{"formula": "reduced-density amorphous InGaZnO4 (ρ = 5.53 g cm⁻³)", "case": "Ga atom (bonded to 4 O; 3.27 Å from the defect) at an O vacancy holding one H (charge -1; as H on metal; the missing O was bonded to 1 Ga and 3 Zn; nearest metals Zn at 2.0 Å, Ga at 2.2 Å, Zn at 2.5 Å, Zn at 2.5 Å and Zn at 2.7 Å)", "xc": "r2SCAN meta-GGA", "remark": "not checked against measurements; a learned potential made the glass; it may ionize in a larger cell; metals trap two of the electrons, and in HSE06 such forms are almost never as stable as charge +1; without the cell's charged background, about 0.2 eV higher per unit of positive charge; with the core hole its sign may differ", "initial-state Ga 1s binding-energy shift (relative to its element's mean in the defect-free film) [eV]": 0.39, "initial-state Ga 1s binding-energy shift (relative to the same atom without the defect) [eV]": 0.39}
{"formula": "non-crystalline Ga2O3", "case": "Ga atom (bonded to 4 O; 3.10 Å from the defect) at an O vacancy holding two H (charge +2; as one H on metal and a hydroxyl; the missing O was bonded to 3 Ga; nearest metals Ga at 1.8 Å, Ga at 1.8 Å, Ga at 2.6 Å, Ga at 3.1 Å and Ga at 3.5 Å)", "xc": "r2SCAN meta-GGA", "remark": "not checked against measurements; a learned potential made the glass; without the cell's charged background, about 0.2 eV higher per unit of positive charge; with the core hole its sign may differ", "initial-state Ga 1s binding-energy shift (relative to its element's mean in the defect-free film) [eV]": 0.30, "initial-state Ga 1s binding-energy shift (relative to the same atom without the defect) [eV]": 0.17}
{"formula": "a-InGaZnO (In:Ga:Zn = 1:3:2)", "case": "Ga atom (bonded to 5 O; 3.95 Å from the defect) at interstitial H (charge -1; as H on metal; nearest metals In at 1.8 Å, Ga at 2.7 Å, Ga at 2.7 Å, Zn at 2.8 Å and Zn at 2.9 Å)", "xc": "r2SCAN meta-GGA", "remark": "not checked against measurements; a learned potential made the glass; usually not the lowest form at this charge; without the cell's charged background, about 0.2 eV higher per unit of positive charge; with the core hole its sign may differ", "initial-state Ga 1s binding-energy shift (relative to its element's mean in the defect-free film) [eV]": -0.17, "initial-state Ga 1s binding-energy shift (relative to the same atom without the defect) [eV]": 0.02}
{"formula": "a-GaZnO (Ga:Zn = 5:1)", "case": "Ga atom (neighbours O at 1.78, 1.84 and 1.85 Å; H at 1.61 Å; nearest metal Ga at 2.80 Å; 1.61 Å from the defect) at an O vacancy holding two H (charge 0; as two H on metals; the missing O was bonded to 3 Ga; nearest metals Ga at 1.6 Å, Ga at 2.0 Å, Ga at 2.1 Å, Ga at 3.5 Å and Ga at 3.5 Å)", "xc": "r2SCAN meta-GGA", "remark": "not checked against measurements; a learned potential made the glass; with the core hole its sign may differ", "initial-state Ga 1s binding-energy shift (relative to its element's mean in the defect-free film) [eV]": 0.35, "initial-state Ga 1s binding-energy shift (relative to the same atom without the defect) [eV]": 0.17}
{"formula": "amorphous In-Ga-Zn oxide (In:Ga:Zn = 4:2:3)", "case": "Ga atom (bonded to 4 O; 3.52 Å from the defect) at an O vacancy holding one H (charge +1; as H on metal; the missing O was bonded to 3 In; nearest metals In at 2.0 Å, In at 2.5 Å, Zn at 2.8 Å, In at 2.9 Å and In at 3.3 Å)", "xc": "r2SCAN meta-GGA", "remark": "not checked against measurements; a learned potential made the glass; without the cell's charged background, about 0.2 eV higher per unit of positive charge; with the core hole its sign may differ", "initial-state Ga 1s binding-energy shift (relative to its element's mean in the defect-free film) [eV]": 0.17, "initial-state Ga 1s binding-energy shift (relative to the same atom without the defect) [eV]": 0.05}
{"formula": "a-InGaO (In:Ga = 1:2)", "case": "Ga atom (neighbours O at 1.87, 1.90, 1.91, 1.98 and 1.99 Å; nearest metal Ga at 3.05 Å), no defects, quench #2", "xc": "r2SCAN meta-GGA", "remark": "not checked against measurements; a learned potential made the glass", "initial-state Ga 1s binding-energy shift (relative to its element's mean in the defect-free film) [eV]": 0.12}
{"formula": "a-InGaZnO (In:Ga:Zn = 1:2:1)", "case": "Ga atom (with a share of the trapped electrons; neighbours O at 1.86, 1.87 and 1.87 Å; nearest metal Ga at 2.58 Å; 1.6 Å from the defect) at an O vacancy (charge 0; the missing O was bonded to 2 Ga and 1 Zn; nearest metals Ga at 1.5 Å, Ga at 1.6 Å, Zn at 2.1 Å, Zn at 3.4 Å and Ga at 3.5 Å)", "xc": "r2SCAN meta-GGA", "remark": "not checked against measurements; a learned potential made the glass; with the core hole its sign may differ", "initial-state Ga 1s binding-energy shift (relative to its element's mean in the defect-free film) [eV]": 0.01, "initial-state Ga 1s binding-energy shift (relative to the same atom without the defect) [eV]": 0.41}
{"formula": "amorphous In-Ga-Zn oxide (In:Ga:Zn = 3:2:1)", "case": "Ga atom (bonded to 5 O; 2.93 Å from the defect) at interstitial H (charge -1; as a hydroxyl; nearest metals Zn at 2.6 Å, Ga at 2.6 Å, In at 2.8 Å, Ga at 2.9 Å and Zn at 3.3 Å)", "xc": "r2SCAN meta-GGA", "remark": "not checked against measurements; a learned potential made the glass; metals trap two of the electrons, and in HSE06 such forms are almost never as stable as charge +1; includes a lasting rearrangement of the glass; without the cell's charged background, about 0.2 eV higher per unit of positive charge; with the core hole its sign may differ", "initial-state Ga 1s binding-energy shift (relative to its element's mean in the defect-free film) [eV]": -0.08, "initial-state Ga 1s binding-energy shift (relative to the same atom without the defect) [eV]": 0.11}
{"formula": "amorphous In-Ga oxide (In:Ga = 1:1)", "case": "Ga atom (bonded to 4 O; 2.75 Å from the defect) at interstitial H (charge +1; as a hydroxyl; nearest metals In at 2.7 Å, In at 2.7 Å, Ga at 2.8 Å, In at 2.8 Å and In at 2.9 Å)", "xc": "r2SCAN meta-GGA", "remark": "not checked against measurements; a learned potential made the glass; includes a lasting rearrangement of the glass; without the cell's charged background, about 0.2 eV higher per unit of positive charge; with the core hole its sign may differ", "initial-state Ga 1s binding-energy shift (relative to its element's mean in the defect-free film) [eV]": -0.07, "initial-state Ga 1s binding-energy shift (relative to the same atom without the defect) [eV]": 0.07}
{"formula": "a-InGaZnO (In:Ga:Zn = 2:2:1)", "case": "Ga atom (bonded to 4 O; 2.39 Å from the defect) at interstitial H (charge -1; as a hydroxyl; nearest metals Zn at 2.3 Å, Ga at 2.4 Å, Ga at 2.4 Å, In at 2.8 Å and In at 2.9 Å)", "xc": "r2SCAN meta-GGA", "remark": "not checked against measurements; a learned potential made the glass; it may ionize in a larger cell; metals trap two of the electrons, and in HSE06 such forms are almost never as stable as charge +1; without the cell's charged background, about 0.2 eV higher per unit of positive charge; with the core hole its sign may differ", "initial-state Ga 1s binding-energy shift (relative to its element's mean in the defect-free film) [eV]": -0.10, "initial-state Ga 1s binding-energy shift (relative to the same atom without the defect) [eV]": -0.25}
{"formula": "a-InGaZnO (In:Ga:Zn = 1:3:6)", "case": "Ga atom (bonded to 4 O; 3.67 Å from the defect) at interstitial H (charge +1; as a hydroxyl; nearest metals Ga at 2.4 Å, In at 2.6 Å, In at 2.6 Å, Zn at 2.7 Å and Zn at 2.9 Å)", "xc": "r2SCAN meta-GGA", "remark": "not checked against measurements; a learned potential made the glass; without the cell's charged background, about 0.2 eV higher per unit of positive charge; with the core hole its sign may differ", "initial-state Ga 1s binding-energy shift (relative to its element's mean in the defect-free film) [eV]": 0.05, "initial-state Ga 1s binding-energy shift (relative to the same atom without the defect) [eV]": 0.13}
{"formula": "amorphous In-Ga-Zn oxide (In:Ga:Zn = 1:1:2)", "case": "Ga atom (bonded to 4 O; 2.59 Å from the defect) at an O vacancy (charge 0; the missing O was bonded to 2 In and 1 Ga; nearest metals In at 2.0 Å, In at 2.4 Å, Ga at 2.6 Å, Zn at 3.1 Å and In at 3.8 Å)", "xc": "r2SCAN meta-GGA", "remark": "not checked against measurements; a learned potential made the glass; with the core hole its sign may differ", "initial-state Ga 1s binding-energy shift (relative to its element's mean in the defect-free film) [eV]": 0.65, "initial-state Ga 1s binding-energy shift (relative to the same atom without the defect) [eV]": 0.49}